DFT results

| Crystal | Symmetry | Theory | Formation energy [eV per atom] |
|---|---|---|---|
| O₁₆Rh₃Sr₈Ti | I4̄2m | r2SCAN | -2.5 |
| Ag₂AlS₄Sn | I4̄ | r2SCAN | -0.5 |
| VFe4Rh | F-43m | r2SCAN | 0.0 |
| Ba8Au2Ge | Cm | r2SCAN | -0.4 |